Calculated properties

La₂Ru₃RhSi₄ (P4̄m2)
functional: r2SCAN meta-GGA
electrons per atom (filled shells, Rh 4d): 8.3
band centre from the Fermi level (filled shells, Rh 4d): -3.29 eV
electrons per atom (filled shells, Si 3p): 2.7
band centre from the Fermi level (filled shells, Si 3p): -3.48 eV

HfTiSn (P4/nmm)
functional: r2SCAN meta-GGA
electrons per atom (filled shells, Hf 5d): 3.1
band centre from the Fermi level (filled shells, Hf 5d): -1.85 eV
electrons per atom (filled shells, Ti 3d): 2.9
band centre from the Fermi level (filled shells, Ti 3d): -1.45 eV
electrons per atom (filled shells, Sn 5s): 1.3
band centre from the Fermi level (filled shells, Sn 5s): -8.26 eV

Y8Ru3Au2 (Cmmm)
functional: r2SCAN meta-GGA
electrons per atom (filled shells, Y 4d): 2.0
band centre from the Fermi level (filled shells, Y 4d): -1.82 eV
electrons per atom (filled shells, Ru 4d): 7.5
band centre from the Fermi level (filled shells, Ru 4d): -1.91 eV
electrons per atom (filled shells, Au 5d): 9.5
band centre from the Fermi level (filled shells, Au 5d): -5.39 eV

Mn₂Ga₉ (P2₁/c)
functional: r2SCAN meta-GGA
electrons per atom (filled shells, Mn 3d): 5.8
band centre from the Fermi level (filled shells, Mn 3d): -2.72 eV
electrons per atom (filled shells, Ga 4s): 1.1
band centre from the Fermi level (filled shells, Ga 4s): -6.21 eV
electrons per atom (filled shells, Ga 4p): 2.0
band centre from the Fermi level (filled shells, Ga 4p): -3.92 eV

Sc₂Ir₅GeSi₂ (P4/mbm)
functional: r2SCAN meta-GGA
electrons per atom (filled shells, Sc 3d): 1.8
band centre from the Fermi level (filled shells, Sc 3d): -3.13 eV
electrons per atom (filled shells, Ir 5d): 8.1
band centre from the Fermi level (filled shells, Ir 5d): -3.55 eV
electrons per atom (filled shells, Ge 4s): 1.4
band centre from the Fermi level (filled shells, Ge 4s): -9.79 eV

Sr₂EuTeO₆ (P2₁/c)
functional: r2SCAN meta-GGA
electrons per atom (filled shells, Te 5p): 1.3
band centre from the Fermi level (filled shells, Te 5p): -8.34 eV
electrons per atom (filled shells, O 2p): 5.0
band centre from the Fermi level (filled shells, O 2p): -5.37 eV

Ta₃V₃Ir₂ (Pmm2)
functional: r2SCAN meta-GGA
electrons per atom (filled shells, Ta 5d): 4.1
band centre from the Fermi level (filled shells, Ta 5d): -2.73 eV
electrons per atom (filled shells, V 3d): 3.9
band centre from the Fermi level (filled shells, V 3d): -1.81 eV
electrons per atom (filled shells, Ir 5d): 7.8
band centre from the Fermi level (filled shells, Ir 5d): -3.86 eV

YAu₂Al₄ (Pnma)
functional: r2SCAN meta-GGA
electrons per atom (filled shells, Y 4d): 2.4
band centre from the Fermi level (filled shells, Y 4d): -2.66 eV
electrons per atom (filled shells, Au 5d): 9.5
band centre from the Fermi level (filled shells, Au 5d): -6.22 eV
electrons per atom (filled shells, Al 3p): 2.3
band centre from the Fermi level (filled shells, Al 3p): -3.74 eV

Sb₃O₇ (Imma)
functional: r2SCAN meta-GGA
electrons per atom (filled shells, Sb 5s): 0.9
band centre from the Fermi level (filled shells, Sb 5s): -9.01 eV
electrons per atom (filled shells, Sb 5p): 1.1
band centre from the Fermi level (filled shells, Sb 5p): -6.21 eV
electrons per atom (filled shells, O 2p): 5.0
band centre from the Fermi level (filled shells, O 2p): -4.15 eV

Mg₄SnSi (P4/mmm)
functional: r2SCAN meta-GGA
electrons per atom (filled shells, Sn 5s): 1.7
band centre from the valence band top (filled shells, Sn 5s): -7.76 eV
electrons per atom (filled shells, Sn 5p): 4.7
band centre from the valence band top (filled shells, Sn 5p): -2.30 eV
electrons per atom (filled shells, Si 3p): 4.6
band centre from the valence band top (filled shells, Si 3p): -2.47 eV

Rb4PoO5 (P-1)
functional: r2SCAN meta-GGA
electrons per atom (filled shells, Rb 4p): 6.0
band centre from the valence band top (filled shells, Rb 4p): -9.85 eV
electrons per atom (filled shells, Po 6p): 1.4
band centre from the valence band top (filled shells, Po 6p): -3.89 eV
electrons per atom (filled shells, O 2p): 5.1
band centre from the valence band top (filled shells, O 2p): -1.24 eV

La₂RhPtZn₄ (Amm2)
functional: r2SCAN meta-GGA
electrons per atom (filled shells, La 5d): 2.6
band centre from the Fermi level (filled shells, La 5d): -2.59 eV
electrons per atom (filled shells, La 4f): 0.2
band centre from the Fermi level (filled shells, La 4f): -1.81 eV
electrons per atom (filled shells, Rh 4d): 8.6
band centre from the Fermi level (filled shells, Rh 4d): -2.38 eV

MnFe₂Zn₆ (C2/m)
functional: r2SCAN meta-GGA
electrons per atom (filled shells, Mn 3d): 5.8
band centre from the Fermi level (filled shells, Mn 3d): -2.66 eV
electrons per atom (filled shells, Fe 3d): 6.9
band centre from the Fermi level (filled shells, Fe 3d): -2.37 eV
electrons per atom (filled shells, Zn 3d): 10
band centre from the Fermi level (filled shells, Zn 3d): -7.79 eV

Na₂Cu₂TiSe₄ (C2/m)
functional: r2SCAN meta-GGA
electrons per atom (filled shells, Cu 3d): 9.7
band centre from the Fermi level (filled shells, Cu 3d): -2.60 eV
electrons per atom (filled shells, Ti 3d): 2.7
band centre from the Fermi level (filled shells, Ti 3d): -2.97 eV
electrons per atom (filled shells, Se 4p): 4.9
band centre from the Fermi level (filled shells, Se 4p): -3.51 eV

PdGaAl₄ (I4₁/amd)
functional: r2SCAN meta-GGA
electrons per atom (filled shells, Al 3p): 2.0
band centre from the Fermi level (filled shells, Al 3p): -3.85 eV

Sc₄CoCu₂ (Cmmm)
functional: r2SCAN meta-GGA
electrons per atom (filled shells, Sc 3d): 1.9
band centre from the Fermi level (filled shells, Sc 3d): -1.70 eV
electrons per atom (filled shells, Co 3d): 7.9
band centre from the Fermi level (filled shells, Co 3d): -1.90 eV
electrons per atom (filled shells, Cu 3d): 9.6
band centre from the Fermi level (filled shells, Cu 3d): -3.63 eV